Calculated properties

Formula  Symmetry  System  Functional  Remark  Result
Pb8Ti8O23  Pm  -  r²SCAN+U  -  formation energy from the elements -2.48 eV/atom
Ba4SnSiS8  Pmc21  -  r²SCAN+rVV10  -  density ρ 4.11 g/cm3; energy above the convex hull of competing phases 27 meV/atom; cohesive energy 4.77 eV/atom
TcGaSi  I4/mmm  pair: Ga Si  PET-MAD scaled to r²SCAN, in a cluster expansion on structures that the potential relaxed and DFT didn't  for two elements that lie mostly apart  DFT-scaled disordering temperature from a machine-learning potential's cluster expansion 3450 K
Y7Al24NbO48  P1  -  DFT-r2SCAN  -  rigidity modulus 90 GPa; Young's modulus of elasticity 229 GPa
Cr3Ge  Pm-3n  -  DFT-r2SCAN  -  cell volume per atom 12.8 Å^3/atom
La4Sn5Si2  P2/m  -  DFT-r2SCAN  -  average energy of a set of vacancies 1.01 eV
Zr3InS (130) surface  Cmcm  -  r²SCAN+rVV10  -  surface energy γ 1.40 J m⁻²
Rb4SnO3  Pbca  -  r²SCAN+rVV10  -  cell volume per atom 23.8 Å^3/atom
Zr4SiC2 (130) surface  Cmcm  -  DFT-r2SCAN  on (130), next to Zr  kinetic barrier to dissociation of surface-bound NH3 with the r2SCAN meta-GGA 0.43 eV; r2SCAN TS energy for NH3 dissociation relative to the gas-phase molecule and clean surface -0.665 eV
Tm4Ir7Ge6 (211) surface  Im-3m  -  DFT-r2SCAN  -  surface energy γ 1.87 J m⁻²
CuUF6 (11-26) surface  R-3  -  r²SCAN+rVV10  -  surface energy γ 0.36 J m⁻²
ordered CdTe0.8S0.2  R3m  -  the study of doping limits (r²SCAN+rVV10, against HSE06's band edges)  -  n-type Fermi-level pinning position below the conduction band edge -0.58 eV; EF − EV at the p-type doping limit -0.24 eV; larger of the doping-limit offsets EC − E_lim(n) and E_lim(p) − EV -0.24 eV